Computed values

* germanium, silicon-vacancy complex (VGe–SiGe), net spin 0 μB at charge 0 and 1 μB at charge -1, in a metastable form at charge -1: HISS (remark: the spin is unsure; a lower electronic state was found; the pair isn't bound at some charges; such values missed their lab check) E_em for electron capture at q = 0 (vertical, if radiative) 0.62 eV, vertical defect-to-conduction-band transition energy, initial charge -1 0.93 eV, vertical luminescence energy for valence-band hole capture, initial defect charge -1 0.14 eV, vertical photoionisation energy for hole release from charge state 0 0.44 eV
* cubic diamond (carbon), boron-vacancy complex (VC–BC), net spin 2 μB at charge -1 and 1 μB at charge -2: DFT (r2SCAN) (remark: the pair isn't bound at some charges; such energies were too low in their lab check) E_em for electron capture at q = -1 (vertical, if radiative) 0.44 eV, vertical defect-to-conduction-band transition energy, initial charge -2 0.76 eV, vertical luminescence energy for valence-band hole capture, initial defect charge -2 3.60 eV, vertical photoionisation energy for hole release from charge state -1 3.92 eV
* A-lanthanum(III) oxide, antimony on the lanthanum site (SbLa), net spin 0 μB at charge +2 and 1 μB at charge +1, in a metastable form at charge +2: DD-r²SCAN (remark: one charge is never the lowest (negative U); the host also self-traps holes; such values missed their lab check) vertical luminescence energy for valence-band hole capture, initial defect charge +1 0.91 eV, vertical photoionisation energy for hole release from charge state +2 4.10 eV
* gallium(III) nitride, vacancy–manganese complex (VN–MnGa), net spin 3 μB at charge +2 and 4 μB at charge +1: DFT (r2SCAN) (remark: such energies were too low in their lab check) E_em for electron capture at q = +2 (vertical, if radiative) 1.42 eV, vertical photoionisation energy for hole release from charge state +2 0.95 eV
* α-aluminium oxide (space group R-3c, #167), interstitial iron atom (Fe(i)), net spin 1 μB at charge +3 and 0 μB at charge +2: HISS (remark: the spin is unsure; such values missed their lab check) E_em for electron capture at q = +3 (vertical, if radiative) 5.83 eV, vertical defect-to-conduction-band transition energy, initial charge +2 8.31 eV, vertical luminescence energy for valence-band hole capture, initial defect charge +2 1.14 eV, vertical photoionisation energy for hole release from charge state +3 3.62 eV
* alpha-quartz SiO2 (space group P3221), C on O's site next to P on Si's site, net spin 0 μB at charge +3 and 1 μB at charge +2: DFT (r2SCAN) (remark: one charge is never the lowest (negative U); the pair isn't bound at some charges; an unsure charge correction; such energies were too low in their lab check) E_em for electron capture at q = +3 (vertical, if radiative) 3.38 eV, vertical photoionisation energy for hole release from charge state +3 3.23 eV
* monoclinic HfO2 (space group P21/c), Ti on Hf's site next to interstitial Li, net spin 0 μB at charge +1 and 1 μB at charge 0: hybrid DFT (HSE06) (remark: such energies were too low in their lab check) E_em for electron capture at q = +1 (vertical, if radiative) 1.24 eV, vertical defect-to-conduction-band transition energy, initial charge 0 3.37 eV
* BN (space group F-43m), vacancy of N, net spin 0 μB at charge +3 and 1 μB at charge +2: DD-r²SCAN (remark: such values missed their lab check) E_em for electron capture at q = +3 (vertical, if radiative) 4.86 eV, vertical photoionisation energy for hole release from charge state +3 1.82 eV